r²SCAN predicts that the lanthanum nickel germanide LaNi3Ge2 (P6_3/mmc) has a states at the Fermi level of 0.58 per eV per atom.